[unimolecular rate theory on ωB97M(2)//PBE0-D3(BJ)] gaseous Rh(EtCp)(chd), 10 Pa in 100 Pa of N2, chd: 1,3-cyclohexadiene (remark: the same calculation in ωB97M-V missed its lab check on main-group rates; faster routes may be missing; the fastest channel needs a change of spin, so may be far slower): log10 of the upper limit to the total single-step unimolecular decomposition rate in s⁻¹ at 100 °C = -31.4, log10 of the upper limit to the total single-step unimolecular decomposition rate in s⁻¹ at 200 °C = -20.3, log10 of the upper limit to the total single-step unimolecular decomposition rate in s⁻¹ at 300 °C = -13.0, log10 of the upper limit to the total single-step unimolecular decomposition rate in s⁻¹ at 400 °C = -7.9, temperature at which the maximum estimate of the total one-step unimolecular dissociation rate reaches 0.01 s⁻¹ = 575 °C
[r2SCAN meta-GGA] amorphous In-Ga-Zn oxide (In:Ga:Zn = 1:3:2), Ga atom (bonded to 4 O; 3.59 Å from the defect) at interstitial H (charge -1; as H on metal; nearest metals Ga at 1.6 Å, Zn at 1.8 Å, Ga at 3.0 Å, Ga at 3.3 Å and Zn at 3.4 Å) (remark: such values missed their lab check; a learned potential made the glass; usually not the lowest form at this charge): ⁷¹Ga NMR quadrupolar coupling parameter C_Q = -19.6 MHz, asymmetry parameter η of the electric field gradient tensor = 0.87
[transition-state theory on r²SCAN on r²SCAN+rVV10 geometries] Al2SiO5 with an amorphous structure, one He atom (remark: not checked against measurements; a learned potential made the glass; uncertain by an order of magnitude or more; a real film may be far more permeable): lg P at 25 °C (permeability P in mol/(m·s·Pa), dilute permeant, median over 5 cells) = -30.7, lg P at 200 °C (permeability P in mol/(m·s·Pa), dilute permeant, median over 5 cells) = -24.3, lg P at 400 °C (permeability P in mol/(m·s·Pa), dilute permeant, median over 5 cells) = -21.1, lg P at 900 °C (permeability P in mol/(m·s·Pa), dilute permeant, median over 5 cells) = -17.8
[binary-encounter-Bethe (BEB) theory on Hartree-Fock orbitals with an ωB97M-V threshold] gaseous Nb(NtBu)Cl3, name: (tert-butylimido)trichloroniobium (remark: not checked against measurements; Hartree-Fock's electronic state may differ from DFT's): electron collisional ionisation rate coefficient in a Maxwellian plasma with kT_e = 2 eV = 3.9e-16 m³/s, electron collisional ionisation rate coefficient in a Maxwellian plasma with kT_e = 3 eV = 3.7e-15 m³/s, electron collisional ionisation rate coefficient in a Maxwellian plasma with kT_e = 5 eV = 2.8e-14 m³/s, electron collisional ionisation rate coefficient in a Maxwellian plasma with kT_e = 10 eV = 1.6e-13 m³/s
[optB88-vdW//r²SCAN+rVV10] amorphous SiO2 with 4.1 OH/nm², tetraisopropoxohafnium adsorbed, supercell area of 1.45 nm² (remark: not checked against measurements; one patch of a glass that a learned potential made; the slab has a lower form): adsorption energy of the intact molecule, negative when bound = -1.90 eV
[ωB97M-V/SMD//B3LYP-D4] the second intermediate in the aqueous cleavage of the Si-O bond of Si(OH)2-O in the ring Si(OH)2O(Si(OH)2O)3 (a cluster model of SiO2) by acid hydrolysis with H3O⁺, 3 further explicit waters, etchant at 1 mol/L, associative path; at this point: adduct: Si–O(leaving group) Wiberg bond index = 0.38, q_IAO(central Si) = 1.90 e, leaving-oxygen IAO charge = -0.85 e
[ωB97M-V//ωB97X-D3(BJ)] reaction YOCl⁺(g) → YCl(g) + O⁺(g) (remark: not checked against measurements): dissociation energy D_0 = 11.48 eV
[r²SCAN+rVV10] slab model of the tetragonal ZrO2 (100) surface (P42/nmc, free-standing, 8 cation layers), clean surfaces, biaxial strain ε = +3%, indices of the 3.6 × 3.6 × 5.2 Å bulk cell (remark: not checked against measurements; the film left that phase as it relaxed, and what it became depends on the search): average bond length of 3-fold coordinated surface O = 2.18 Å, average Bader charge of 3-fold coordinated surface O = -1.31 e
[HSE06 (partly with r²SCAN force constants) + T-matrix and Boltzmann transport] gallium phosphide (GaP), In substitutional on Ga (In_Ga), with 1 × 10²⁰ cm⁻³ of charge-neutral defects (remark: the same calculation in r2SCAN missed its lab check): mean phonon-defect scattering rate at 0.5 THz (mass perturbation only) = 0.0038 ns⁻¹, mean phonon-defect scattering rate at 1 THz (mass perturbation only) = 0.075 ns⁻¹, mean phonon-defect scattering rate at 1.5 THz (mass perturbation only) = 0.57 ns⁻¹, mean phonon-defect scattering rate at 2 THz (mass perturbation only) = 3.9 ns⁻¹, mean phonon-defect scattering rate at 3 THz (mass perturbation only) = 30 ns⁻¹
[transition-state theory on PBEsol with r²SCAN+rVV10's prefactor] single Ru adatom on the Ta(110) surface whose outermost layer is one-quarter Ga (remark: not checked against measurements; the added element's arrangement is assumed): rate constant k_hop(25 °C) per path, easiest direction = 1e-08 s⁻¹, rate constant k_hop(100 °C) per path, easiest direction = 0.00014 s⁻¹, rate constant k_hop(250 °C) per path, easiest direction = 7.0 s⁻¹, rate constant k_hop(400 °C) per path, easiest direction = 2800 s⁻¹
[r²SCAN+rVV10] clean tungsten (110) surface, reaction Hf(NMe2)4 → C8H23HfN4* + H* (by C-H scission; Hf(NMe2)4 = tetrakis(dimethylamido)hafnium) at a full inhibitor layer of p-toluidine (bound by toluidine → C7H8N* + ½ H2; 2.0 per nm²), supercell area of 1.48 nm² (remark: not checked against measurements; an unconfirmed saddle; the inhibitors move aside, over an unknown barrier): transition-state level, with the zero of energy at the separated reactants = 0.81 eV, activation barrier relative to the adsorbed state = 1.80 eV, ΔETS, inhibited minus uninhibited surface, each at its best site = 4.43 eV
[HSE06 on r²SCAN geometries] glassy InGaZnO4, O atom (bonded to 1 In, 1 Ga and 2 Zn; 2.60 Å from the defect) at interstitial H (charge +1; as a hydroxyl; nearest metals Zn at 2.5 Å, Ga at 2.5 Å, In at 2.6 Å, Zn at 2.6 Å and In at 2.9 Å) (remark: such values missed their lab check; a learned potential made the glass; includes a lasting rearrangement of the glass): NQCC C_Q for ¹⁷O = 2.10 MHz
[rev-vdW-DF2] GaN(0001), with NH2 on three in four of the top Ga atoms and NH3 on the rest, band of the torsion of NH2 bonded to Ga (the highest in wavenumber of 4 such; one mode per cell), 1.0 nm² cell (remark: the slab has an unscreened polarization field): harmonic normal-mode frequency = 598 cm⁻¹
[HSE06 hybrid DFT] SiO2 on Si(110), Si dangling bond (backed by three Si, a centre of the Pb family) with added H near the interface, 0.9 Å into the Si from interface 2 (remark: one site in one model): total spin moment in charge state 0 = 0.00 Bohr magnetons
[r²SCAN+rVV10 with PBEsol's Born charges and ε∞] rutile TiO2 with 2 Sc_Ti and 2 H_i per 8-f.u. cell, most stable configuration found, fully relaxed cell, P1 symmetry, parent rutile axes a ≤ b, monodomain response at 0 K and fixed strain (remark: this method missed its lab check; undoped rutile TiO2 comes out much too soft): mean static relative permittivity = 42.0, static dielectric constant ε0 in the a direction = 41.5, total (electronic + ionic) dielectric constant along b = 41.5, static dielectric tensor component εcc = 42.9
[HSE06-D3(BJ)//r²SCAN+rVV10] (010) surface of fluorinated β-Ga2O3, 11.6 F atoms/nm², ligand transfer F* + AlCl(CH3)2 → CH3* + AlFCl(CH3), which hands CH3 to a top Ga atom (originally bonded to 3 F and 2 O), cell area 1.37 nm² (remark: r2SCAN+rVV10 missed its lab check on barriers; a higher saddle may lie on the way; the saddle covers only a later part of the step; the saddle may be that of another motion; the surface is metastable, as it has a lower form): activation energy referenced to the starting configuration of the path = 0.03 eV, relative energy of the transition state, with the separated reactants as zero = -2.51 eV, effective barrier including desorption, defined as the largest rise from any state to a later state = 1.57 eV